Simulation summary

Within DFT-r2SCAN, the Mg-Pd-Ga compound Mg3Pd2Ga4 [C2/m, No. 12] is found to have a field gradient Vzz (Pd) of 4.22 ×10²¹ V/m², a field gradient's asymmetry (Pd) of 0.30, a quadrupole coupling size (Pd) of 67.3 MHz and a highest NQR line (Pd) of 19.9 MHz.

the calcium palladium silver arsenide Ca2Pd3AgAs4 [P-4m2, No. 115] was studied in DFT-r2SCAN, where its mean Bader basin volume (Ca) equals 14.4 Å³, its mean Bader basin volume (Pd) equals 20.4 Å³, its mean Bader basin volume (Ag) equals 19.4 Å³ and its mean Bader basin volume (As) equals 21.6 Å³.